When SrIrGe2 (space group R-3m) is calculated with HSE12s, the frequency of the lowest Γ-point optical mode (negative values denote imaginary frequencies) is -40.88 cm-1.
We ran PBEsol on Na3InP2O8 (space group C2/m) and found that its orientationally averaged effective hole mass (harmonic average) is 2.068 m_0, its Hill-averaged shear modulus GH is 41.24 GPa, its E_VRH is 104.7 GPa, its isotropic Poisson ratio (VRH) is 0.269 and its speed of sound (longitudinal, polycrystalline) is 5.928 km/s.